{"compound": "hexagonal GaN", "system": "indium–vacancy complex (InGa–VN), charge +2, spin 1/2, about Cs symmetry, nucleus: Ga with 3 N at 1.88 Å, 3.38 Å from the atom with the most spin", "method": "hybrid DFT (HSE06)", "⁶⁹Ga nuclear quadrupole coupling eQV_zz/h [MHz]": 97.4, "asymmetry parameter of the electric-field-gradient (EFG) tensor": 0.01, "local spin population from Voronoi analysis [electrons]": 0.084, "l = 0 projected spin population in the atom's PAW sphere [electrons]": -0.002, "atomic p spin population ρp (PAW sphere) [electrons]": 0.015, "d-orbital spin population in the atom's PAW sphere [electrons]": 0.006}
{"compound": "monoclinic Ga₂O₃", "system": "calcium–fluorine complex (CaGa–FO), charge +1, spin 1/2, on the O site with 3 Ga at a mean 1.91 Å and the Ga site with 6 O at a mean 2.00 Å, about C1 symmetry, nucleus: Ga with 6 O at 1.93 to 2.07 Å, 2.07 Å from the atom with the most spin", "method": "PBEsol on HSE06 geometries", "⁶⁹Ga nuclear quadrupole coupling eQV_zz/h [MHz]": 10.1, "local spin population from Voronoi analysis [electrons]": -0.004}